DFT results

MACE-MPA-0 (machine-learned potential) gives Na₆GeSO₈ in I4₁/amd, #141 an average volume per atom of 15.3 Å³ per atom.
LDA predicts that CBrN in P4/nmm, #129 (at 0.5 GPa) has an average volume per atom of 19.6 Å³ per atom.
HSE06 predicts that USiO4 in I41/amd (remark: doubtful) has a calculated band-gap energy of 2.74 eV.
r2SCAN+rVV10 gives SrMoO₄ in I4₁/amd, #141 a calculated smallest direct gap of 4.291 eV.
r2SCAN predicts that Ba₂MnZnO₂SeS in P3m1, #156 has a net spin moment of 0.62 μ_B/atom.
vdW-DF-cx gives CaSnS₂ in P4/nmm, #129 (started as Pmn21) an average volume per atom of 23.9 Å³ per atom.
evGW@r2SCAN gives Ga2IBr in C2/m (remark: doubtful) a calculated band-gap energy of 1.24 eV.
SCAN gives YLuAl₂O₆ in P3̄m1, #164 a strong optical absorption onset E_onset at 10 μm⁻¹ of 5.780 eV, a reflectivity R(λ = 589 nm) of 9.988 %, a n(589 nm) of 1.924, a k at 589 nm of 0.000, a n(193 nm) of 2.433 and a k at 193 nm of 0.359.
PET-OMat-S (machine-learned potential) gives CuGaSi₂O₆ in R3, #146 (at 20 GPa) an average volume per atom of 8.5 Å³ per atom.
MS2 gives CsCl-type CoSi in Pm3̄m, #221 a N(E) within ~0.2 eV of EF of 0.140 states/eV per atom, a spin polarization near the Fermi level of 31.60 % and a largest local spin magnetic moment μ_spin of 0.956 Bohr magnetons.
PET-OMat-S (machine-learned potential) predicts that Nb₂MnPd₉ in P4/mmm, #123 has a formation enthalpy of -0.37 eV per atom.
rSCAN gives KVCl6 in F-43m (remark: doubtful) a hole effective mass mh* harmonically averaged over directions of 1.959 m_0.
r2SCAN predicts that Ni₆SiGe in P4/mmm, #123 (-2% uniaxial strain along [100]) has an average volume per atom of 10.7 Å³ per atom.
HSE12 predicts that Na4ZnP2 in R-3m has a calculated smallest direct gap of 1.973 eV.
HSE06+BSE gives AlAsSiS in P3m1 (+1% biaxial strain in the (0001) plane, other dimensions held) a median energy of optical excitations of 4.715 eV.
PBEsol predicts that Ta3Ru2CN4 in P3m1 has an average volume per atom of 10.5 Å³ per atom.